A pair made of a vacancy on the O sublattice and C at the O position in monoclinic ZrO$_{2}$ in P2$_{1}$/c (charge +1, spin 1/2, on the O site with 4 Zr at a mean 2.21 Å and the O site with 3 Zr at a mean 2.09 Å, about C1 symmetry, nucleus: Zr with 6 O at 2.06 to 2.32 Å and 1 C at 2.39 Å, 2.39 Å from the atom with the most spin) was studied in DD-PBE0 on HSE06 geometries (remark: this charge is never the stable one; the sign means little, as η is near 1), where its quadrupole coupling eQVzz/h of ⁹¹Zr equals 26.7 MHz.

Within DD-PBE0 on HSE06 geometries, Al at the Zr position in monoclinic ordered Hf$_{0.5}$Zr$_{0.5}$O$_{2}$ in Pc (polar orthorhombic phase, Hf and Zr in alternate (001) planes, charge 0, spin 1/2, about C1 symmetry, nucleus: Zr with 7 O at 2.03 to 2.31 Å, 4.79 Å from the atom with the most spin) (remark: a lower, rearranged state exists) is found to have a quadrupole coupling eQVzz/h of ⁹¹Zr of 23.5 MHz and a net spin on the atom (in its Voronoi cell) of 0.001 electrons.